{"compound": "B2Ti2Zn", "space_group": "P-6m2", "method": "DFT (PBE)", "volume [Å³/atom]": 12.1}